DFT results

| Crystal | Symmetry | System | Functional | Result |
|---|---|---|---|---|
| Si2GeSn | R3m, #160 | +3% biaxial strain in the (10-10) plane, other dimensions held | PBE | mean distance to the closest neighbouring atom 2.520 Å; d_min(Ge–first shell) 2.478 Å; maximum distance from Ge to its first-shell neighbors 2.639 Å |
| GeSi3C3Sn | Pmm2, #25 | +3% uniaxial strain along [100], other dimensions held | PBE | mean distance to the closest neighbouring atom 2.044 Å; d_min(Si–first shell) 1.911 Å; maximum distance from Si to its first-shell neighbors 1.959 Å |
| Mo4S2SeTe5 | P3m1, #156 | +2% uniaxial strain along [11-20], other dimensions held | rev-vdW-DF2 | mean distance to the closest neighbouring atom 2.600 Å; d_min(Se–first shell) 2.551 Å; maximum distance from Se to its first-shell neighbors 2.564 Å |
| VTaSe5 | Pm, #6 | on the lattice of TaNbSe5 | PBE | mean distance to the closest neighbouring atom 2.494 Å; mean V-site bond distance (CN = 6) 2.569 Å |
| NiPtTi2Si4 | Pm, #6 | +1% biaxial strain in the (010) plane, other dimensions held | PBE | mean distance to the closest neighbouring atom 2.471 Å; d_min(Si–first shell) 2.400 Å; maximum distance from Si to its first-shell neighbors 2.959 Å |
| Ga2InAs2Sb | P3m1, #156 | +2.4% uniaxial strain along [1-100], other dimensions held | PBEsol | mean distance to the closest neighbouring atom 2.555 Å; d_min(Ga–first shell) 2.476 Å; maximum distance from Ga to its first-shell neighbors 2.657 Å |
| AuPd6Fe | P4/mmm, #123 | +1.5% biaxial strain in the (110) plane, other dimensions held | PBE | mean distance to the closest neighbouring atom 2.756 Å; d_min(Pd–first shell) 2.744 Å; maximum distance from Pd to its first-shell neighbors 2.886 Å |
| InZr2B | P63/mmc, #194 | +1.5% shear strain between [11-20] and [1-100] | r2SCAN | mean distance to the closest neighbouring atom 2.586 Å; d_min(B–first shell) 2.373 Å; maximum distance from B to its first-shell neighbors 2.387 Å |
| SbBr4 | Cmmm, #65 | on the lattice of SbI4 | PBE+D3(BJ) | mean distance to the closest neighbouring atom 2.706 Å; mean Br-site bond distance (CN = 2) 3.041 Å |
| SnP | Fm-3m | on the lattice of SnAs | PBEsol | mean distance to the closest neighbouring atom 2.858 Å; mean P-site bond distance (CN = 6) 2.858 Å |
| Ga2InLuO6 | P-3m1, #164 | on the lattice of ScInGa2O6 | PBEsol | mean distance to the closest neighbouring atom 1.973 Å; mean Lu-site bond distance (CN = 6) 2.171 Å |
| Pb2Zn2S3Se | P3m1 | on the lattice of Cd2Zn2S3Se | r2SCAN | mean distance to the closest neighbouring atom 2.432 Å; mean Pb-site bond distance (CN = 4) 2.667 Å |
| Ni2PdPt3Fe2 | Pmm2, #25 | -2.4% uniaxial strain along [001], other dimensions held | PBEsol | mean distance to the closest neighbouring atom 2.559 Å; d_min(Pd–first shell) 2.574 Å; maximum distance from Pd to its first-shell neighbors 2.717 Å |
| Ti3Se4Te2 | P-3m1, #164 | on the lattice of Hf3Se4Te2 | PBE+D3(BJ) | mean distance to the closest neighbouring atom 2.667 Å; mean Ti-site bond distance (CN = 6) 2.668 Å |
| CuClBr | - | nanosheet, on the lattice of NiClBr | PBEsol | mean distance to the closest neighbouring atom 2.437 Å; separation of the outermost nuclei along the surface normal 2.786 Å; mean Cu-site bond distance (CN = 6) 2.463 Å |
| Pb2SbNbO6 | Amm2, #38 | +2.4% biaxial strain in the (001) plane, other dimensions held | PBEsol | mean distance to the closest neighbouring atom 2.073 Å; d_min(Nb–first shell) 1.838 Å; maximum distance from Nb to its first-shell neighbors 1.953 Å |
| C3Si2 | R3m | -3% biaxial strain in the (11-20) plane, other dimensions held | PBEsol | mean distance to the closest neighbouring atom 1.692 Å; d_min(C–first shell) 1.506 Å; maximum distance from C to its first-shell neighbors 1.835 Å |
| sodium tetrabromoaluminate | Cmmm, #65 | on the lattice of CuAlBr4 | PBE+D3(BJ) | mean distance to the closest neighbouring atom 2.461 Å; mean Na-site bond distance (CN = 4) 2.610 Å |
| Sr2HgCrS4 | P4/mmm | +3% shear strain between [001] and [100] | PBEsol | mean distance to the closest neighbouring atom 2.479 Å; d_min(Cr–first shell) 2.265 Å; maximum distance from Cr to its first-shell neighbors 2.265 Å |
| AlPN2 | - | nanosheet, +0.8% biaxial strain in its plane | PBE | mean distance to the closest neighbouring atom 1.732 Å; separation of the outermost nuclei along the surface normal 3.558 Å; d_min(P–first shell) 1.653 Å; maximum distance from P to its first-shell neighbors 1.786 Å |
| Ni3CoGe2Si2 | Pm, #6 | +1.6% biaxial strain in the (010) plane, other dimensions held | PBE | mean distance to the closest neighbouring atom 2.336 Å; d_min(Si–first shell) 2.288 Å; maximum distance from Si to its first-shell neighbors 2.832 Å |
| NbHfN2 | P4/mmm, #123 | on the lattice of HfVN2 | PBE | mean distance to the closest neighbouring atom 2.185 Å; mean Nb-site bond distance (CN = 6) 2.186 Å |
| Zr4Al2CN | P-3m1 | on the lattice of Ti4Al2CN | PBE | mean distance to the closest neighbouring atom 2.313 Å; mean Zr-site bond distance (CN = 3) 2.164 Å |
| Sn2Cd2S3Te | P3m1, #156 | on the lattice of Cd2Zn2S3Te | PBEsol | mean distance to the closest neighbouring atom 2.560 Å; mean Sn-site bond distance (CN = 4) 2.638 Å |
| pyrite-type NiSe2 | Pa-3 | on the lattice of CuSe2 | LDA | mean distance to the closest neighbouring atom 2.488 Å; mean Ni-site bond distance (CN = 6) 2.488 Å |
| VNF | Cmmm, #65 | on the lattice of NbNF | PBEsol | mean distance to the closest neighbouring atom 2.013 Å; mean V-site bond distance (CN = 6) 2.078 Å |
| Sn7Ge3Si2 | P3m1, #156 | -2.4% uniaxial strain along [1-100], other dimensions held | PBE | mean distance to the closest neighbouring atom 2.612 Å; d_min(Ge–first shell) 2.486 Å; maximum distance from Ge to its first-shell neighbors 2.685 Å |
| iron(III) sulfide | R-3c, #167 | +3% uniaxial strain along [0001], other dimensions held | PBEsol | mean distance to the closest neighbouring atom 2.235 Å; d_min(S–first shell) 2.235 Å; maximum distance from S to its first-shell neighbors 2.244 Å |
| Sn3CdO4 | - | nanosheet, -1% uniaxial strain in its plane, at right angles to a shortest lattice vector | PBEsol | mean distance to the closest neighbouring atom 2.203 Å; separation of the outermost nuclei along the surface normal 2.263 Å; d_min(Cd–first shell) 2.185 Å; maximum distance from Cd to its first-shell neighbors 2.185 Å; in-plane strain perpendicular to the loading direction 0.008 % |
| Fe2CdSr3O6 | C2/m, #12 | +1.6% biaxial strain in the (100) plane, other dimensions held | PBE | mean distance to the closest neighbouring atom 2.153 Å; d_min(Sr–first shell) 2.674 Å; maximum distance from Sr to its first-shell neighbors 2.793 Å |
| ZnS2O5 | Pbcn, #60 | on the lattice of ZnSe2O5 | PBEsol | mean distance to the closest neighbouring atom 1.621 Å; mean S-site bond distance (CN = 3) 1.594 Å |
| ZnCu2MgO4 | Pm, #6 | on the lattice of MgCd2ZnO4 | PBEsol | mean distance to the closest neighbouring atom 1.949 Å; mean Cu-site bond distance (CN = 4) 2.122 Å |